Calculated properties

vdW-DF3-opt1 gives BaBiS2F (space group P4/nmm) a hole mass (harmonic mean over directions) of 0.322 m_e.
TASK predicts that Al2S3 (space group R-3) has a computed widest gap near the Fermi level of 3.691 eV and a computed gap between filled and empty levels of 3.691 eV. Measurements on Al2S3 (α, P61) find a band gap of 4.1 eV (300 K).
DFT-r2SCAN predicts that a neutral Bi interstitial in CaSn2Bi2 (space group Cmcm) (30-atom cell) has a density of states within about 0.4 eV of the Fermi level of 0.462 states/eV per atom.
DFT-r2SCAN predicts that a neutral scandium-site vacancy (V_Sc) (next to 2 Se) in Sc6Te2Se (space group C2/m, monoclinic) (periodic cell with 27 atoms) has a largest shift of a host atom of 0.135 Å.
DFT-HSE06 predicts that KTlS (space group P21/m, monoclinic) has a lattice constant a of 6.177 Å, a lattice constant b of 4.569 Å and a lattice constant c of 7.558 Å.
DFT-HSE06 predicts that a neutral Os vacancy in OsSi (space group Pm-3m) (32-atom cell, Si-rich) (remark: doubtful: it includes the strain energy of another functional's geometry) has a formation energy of 1.50 eV.
DFT-r2SCAN predicts that antimony at the phosphorus position (Sb_P) (4-fold site) in MoP2 (space group Cmc21, orthorhombic) (1/24 substitution) has a density of states within about 0.4 eV of the Fermi level of 0.169 states/eV per atom.
PET-OMat-S (machine-learned potential) predicts that a neutral palladium-on-silver antisite (Pd_Ag) (next to 2 Ag, 8 Pd and 2 Sn) in Pd6Ag5Sn (space group P2/m, monoclinic) (pure-element reservoirs, 24-atom supercell) has a formation energy of 0.00 eV.
DFT-PBEsol predicts that NaHF2 (space group Pnnm, orthorhombic) has an electron effective mass of 0.59 electron masses.
DFT (LDA) predicts that tin at the germanium position (Sn_Ge) (site 2 of 3) in Ge3Sb2SeTe5 (space group P1, triclinic) (1/9 substitution) (remark: doubtful) has a density of states within about 0.4 eV of the Fermi level of 0.260 states/eV per atom.
DFT-HSE06 gives a (10-10)-oriented surface of YbAuSb (space group P63mc, hexagonal) (4.0 Å thick film) (remark: doubtful: it includes the strain energy of another functional's geometry) a surface energy of 0.79 J/m².
r2SCAN+SOC gives a (010)-oriented surface of NbPtGe (space group P21/m, monoclinic) (7.8 Å thick film) (remark: doubtful: it includes the strain energy of another functional's geometry) a surface energy of 1.89 J/m².
DFT-PBEsol gives gallium at the silicon position (Ga_Si) in TaMn2Si (space group Fm-3m, cubic) (1/8 substitution) a density of states within about 0.4 eV of the Fermi level of 0.839 states/eV per atom, a spin polarisation near the Fermi level of -47.75 %, a net spin moment of the cell of 8.618 μB and a largest spin moment on one atom of 0.618 μB.
PBEsol+D3(BJ) gives Mg2Zn8Se2Te5S3 (space group Pm, monoclinic) (remark: doubtful: it includes the strain energy of another functional's geometry) a formation energy of -0.52 eV per atom.
DFT-r2SCAN predicts that a neutral gold-site vacancy (V_Au) (site 5 of 5) in Au12Ag3Ga (space group P4/mmm, tetragonal) (pure-element reservoirs, 32-atom supercell) has a formation energy of 0.18 eV.
MS0 gives gallium at the zinc position (Ga_Zn) in ZnAlPS (space group R3m, rhombohedral) (1/16 substitution) (remark: doubtful: it includes the strain energy of another functional's geometry) a substitution energy of 1.87 eV.